DFT results

Task: estimate the r2SCAN+U and HSE06 result for Co3Al2Si3O12 (Ia-3d).
Answer: electronic part of the relative permittivity (ε$_{el}$) 3.39, ε$_{ion}$ 13.9, refractive index 1.84, birefringence 0.000, below-bandgap Fresnel reflectance 0.088 and electronic polarisability 19.9 Å³ per formula unit